Simulation summary

(001)-oriented Y₂ThNi₂ surface [C2/m], non-spin-polarized | r2SCAN | vacuum work function 3.26 eV
Na3GaSiO5 [Pna21] | r2SCAN | net magnetic moment μ 0.00 μ_B/atom
MoIr5Pt3 [P42/mcm] | r2SCAN | bulk elastic modulus 323 GPa
(001)-oriented AgZn₂InSe₄ surface [I4̄2m] | the study of adsorption in HSE06 (starting from r2SCAN's structures) | hybrid-DFT (HSE06) adsorption energy for *O 2.51 eV | hybrid-DFT (HSE06) adsorption energy for *S 0.95 eV | E_ads(O) − E_ads(S) (HSE06) 1.56 eV
Ba₄GeP₄ [P4̄3n] | r2SCAN | modulus of rigidity 23 GPa | Young's modulus E 58 GPa
Mg₂₆O₂₅ [Pmmm] | r2SCAN | E_f -2.79 eV/atom
Sc₂HfN₃ [P6₃/mmc] | r2SCAN | bulk elastic modulus 234 GPa
Pd5Se2 [C2/c] | r2SCAN | bulk elastic modulus 128 GPa